Calculated properties

ReSc<sub>6</sub>O<sub>12</sub>(10-11) slab (space group R-3, No. 148), 11.7-Å-thick slab
functional: HISS
conduction band minimum below the vacuum level: 4.08 eV

Ga<sub>5</sub>N<sub>2</sub>PAs<sub>2</sub>(11-20) slab (space group R3m, No. 160), 5.5-Å-thick slab
functional: HSE06
remark: doubtful: the cell's symmetry or starting geometry may have kept it from a lower structure
conduction band minimum below the vacuum level: 4.28 eV

Bi<sub>2</sub>RuNaO<sub>6</sub>(001) slab (space group P2<sub>1</sub>/c, No. 14), 16.0-Å-thick slab
functional: HSE06
remark: not the ground state
conduction band minimum below the vacuum level: 3.67 eV

TaSe<sub>2</sub>H (space group R3m, No. 160), two-dimensional crystal, 3L
functional: HSE06+D3
remark: doubtful
conduction band minimum below the vacuum level: 3.55 eV

PdRb<sub>2</sub>H<sub>2</sub>(110) slab (space group I4/mmm, No. 139), 9.0-Å-thick slab
functional: rSCAN
conduction band minimum below the vacuum level: 1.69 eV

Mg8SiSn3, (111) film, about 12 Å thick, with Zn for the outermost Mg
functional: HISS+SOC
conduction band minimum below the vacuum level: 4.33 eV

SnPtS(100) slab (space group Pca2<sub>1</sub>, No. 29), 12.2-Å-thick slab
functional: r2SCAN
conduction band minimum below the vacuum level: 4.72 eV

α-ruthenium tetraphosphide(010) slab (space group P2<sub>1</sub>/c, No. 14), 7.0-Å-thick slab
functional: HSEsol
conduction band minimum below the vacuum level: 4.92 eV

Hg<sub>2</sub>CdSe<sub>2</sub>Te(100) slab (space group Cmc2<sub>1</sub>, No. 36), 13.2-Å-thick slab
functional: HSE06
conduction band minimum below the vacuum level: 4.41 eV

BaRbBr<sub>3</sub>(100) slab (space group Pmmn, No. 59), 4.9-Å-thick slab
functional: r2SCAN+rVV10
conduction band minimum below the vacuum level: 1.86 eV

Zn<sub>2</sub>SnRb<sub>2</sub>Te<sub>4</sub>(010) slab (space group C2/m, No. 12), 8.9-Å-thick slab
functional: HSE06
conduction band minimum below the vacuum level: 2.67 eV

InGa2Al2P5 (space group I-4m2), (100) surface, 3.9 Å film
functional: HSE06
conduction band minimum below the vacuum level: 3.47 eV

MgTiN2 (space group R-3m), (11-20) surface, 7.5 Å film
functional: LDA
conduction band minimum below the vacuum level: 3.97 eV

SnPb<sub>4</sub>Se<sub>5</sub>(110) slab (space group C2/m, No. 12), 8.1-Å-thick slab
functional: LDA
conduction band minimum below the vacuum level: 3.99 eV

MgZn4S4Te (space group R3m), (11-20) surface, 7.9 Å film
functional: PBEsol
conduction band minimum below the vacuum level: 3.47 eV

Rb2RhCo2S4 (space group Fmmm), (110) surface, 7.4 Å film
functional: HISS
conduction band minimum below the vacuum level: 3.60 eV

HgP2 (space group P43212), (100) surface, 7.9 Å film
functional: PBEsol
conduction band minimum below the vacuum level: 4.65 eV

Pb<sub>3</sub>Mg<sub>2</sub>S<sub>3</sub>Se<sub>2</sub>(11-20) slab (space group R-3m, No. 166), 4.0-Å-thick slab
functional: PBEsol
conduction band minimum below the vacuum level: 2.95 eV

RbTlI2 (space group R3m), (11-20) surface, 7.4 Å film
functional: HSE06
conduction band minimum below the vacuum level: 2.06 eV

SnGe (space group P63mc), (10-10) surface, 7.5 Å film, hydrogen-capped
functional: HSE12s
remark: doubtful: this k-mesh is coarse for a metal
conduction band minimum below the vacuum level: 3.54 eV

ordered SnS<sub>0.5</sub>Se<sub>1.5</sub> (space group P2/m, No. 10), two-dimensional crystal, 2L
functional: LDA
conduction band minimum below the vacuum level: 5.54 eV

CuScCaSe<sub>3</sub>(010) slab (space group P2<sub>1</sub>/m, No. 11), 7.7-Å-thick slab
functional: HISS
conduction band minimum below the vacuum level: 3.15 eV

monoclinic indium orthoniobate(001) slab, 5.1-Å-thick slab
functional: PBEsol
conduction band minimum below the vacuum level: 4.29 eV

SnRaLi<sub>2</sub>Se<sub>4</sub>(100) slab (space group I-42m, No. 121), 7.1-Å-thick slab
functional: r2SCAN
conduction band minimum below the vacuum level: 3.66 eV

HfNAt, two-dimensional crystal
functional: r2SCAN
conduction band minimum below the vacuum level: 3.78 eV

ScLiI<sub>4</sub> (space group C2/m, No. 12), two-dimensional crystal, 2L
functional: sX-LDA
conduction band minimum below the vacuum level: 4.44 eV

ZnPdF<sub>6</sub>(11-20) slab (space group R-3, No. 148), 7.5-Å-thick slab
functional: PBEsol
conduction band minimum below the vacuum level: 8.19 eV

Ta<sub>2</sub>La<sub>3</sub>N<sub>6</sub>(101) slab (space group I4/mmm, No. 139), 7.9-Å-thick slab
functional: HSE06
conduction band minimum below the vacuum level: 2.11 eV

zinc hexafluorostannate(10-10) slab (space group R-3, No. 148), 7.6-Å-thick slab
functional: sX-LDA
conduction band minimum below the vacuum level: 6.43 eV

wurtzite InN (space group P63mc), (10-10) surface, 12.3 Å film
functional: SCAN
conduction band minimum below the vacuum level: 4.96 eV
measured: InN (P63mc): electron affinity 5.8 eV

titanium(IV) oxide, (001)-oriented film, roughly 7 Å in thickness, outermost Ti sites occupied by Ta
functional: LDA
conduction band minimum below the vacuum level: 3.84 eV

TiMo2SiC4 (space group P3m1), (11-20) surface, 8.3 Å film
functional: r2SCAN
conduction band minimum below the vacuum level: 4.09 eV